Simulation summary

compound, symmetry, functional, average distance from Ag to its 4 nearest neighbors [Å]
Ag-Sn-Bi compound AgSn2Bi3, Cc, r²SCAN, 2.805
AgAlSeTe, Cc, HSE06, 2.746
AgInSSe, Cc, HSE06, 2.630